Calculated properties

Formula, System, Theory, Remark, Effective out-of-plane k value over ±1 MV/cm, Field-induced polarization perpendicular to the film at 1 MV/cm [μC/cm²], Energy stored per unit volume at a through-thickness field of 1 MV/cm [J/cm³]
RP Ba2TiO4, "(001) film at -2% biaxial strain, space group I4/mmm, the ideal Ruddlesden-Popper cell's axes a ≤ b, single domain at 0 K and fixed strain", PBEsol, the same calculation in r2SCAN+rVV10 missed its lab check, 23.2, 1.97, 0.98